First-principles data

## CaO$_3$ (No. 41)
HSE results
calculated E$_{gap}$: 4.77 eV

## Ti5Te8 (C2/m), neutral Ti interstitial, 26-atom cell
optB88-vdW results
average DOS within approximately ±0.4 eV of the Fermi level: 0.975 states/eV per atom

## NiAuSn$_6$(10$\bar{1}$0) slab (No. 148), 5.5 Å film
r2SCAN+rVV10 results
work function Φ: 4.39 eV

## Nb$_7$Ir$_6$ (No. 166), neutral vacancy on the Ir sublattice, 52-atom cell, Ir-rich
GGA-PBEsol results
defect formation enthalpy ΔH$_f$: 2.86 eV

## ordered Ba$_{0.75}$Sr$_{0.25}$O$_2$ (No. 71)
GGA-PBEsol results
volume per atom: 15.5 Å^3/atom

## Sn$_6$Se$_5$ (No. 12)
r²SCAN results
volume per atom: 27.5 Å^3/atom

## NbW2MoS8 (Pmm2), neutral Nb interstitial, 24-atom cell, from the pure elements
optB88-vdW results
remark: doubtful: it includes the strain energy of another functional's geometry
defect formation enthalpy ΔH$_f$: 0.27 eV

## RuIr$_3$Co(001) slab (No. 12), 10.1 Å film
r²SCAN results
remark: doubtful
work function Φ: 5.19 eV

## MgGa$_2$SnAs$_4$ (No. 121), Tl on the Ga site, 1 in 8
B1WC results
calculated largest spacing between adjacent energy levels near the Fermi level: 0.911 eV
calculated ε(lowest unoccupied) − ε(highest occupied): 0.911 eV

## Pd2AuAgSn4 (P-3m1), neutral C interstitial, 32-atom cell
rev-vdW-DF2 results
average DOS within approximately ±0.4 eV of the Fermi level: 0.388 states/eV per atom

## Al$_4$CO$_4$ (No. 36), Pt on the Al site (site 1 of 3), 1 in 24
GGA-PBEsol results
calculated largest spacing between adjacent energy levels near the Fermi level: 1.930 eV
calculated ε(lowest unoccupied) − ε(highest occupied): 0.398 eV

## GaAl$_2$PSb$_2$(010) slab (No. 8), 6.3 Å film
GGA-PBEsol results
valence band maximum below the vacuum level: 5.06 eV